According to ωB97X-D3(BJ), the exchange reaction HfH2Cl2(g) + BH3(g) → HfH3Cl(g) + BH2Cl(g) has a length of the newly formed Hf–H bond in the first product of 1.85 Å, a Mayer bond order of the first product's new hafnium–hydrogen bond of 0.97 and a q_Hirshfeld(Hf) in product 1 of 0.72 e.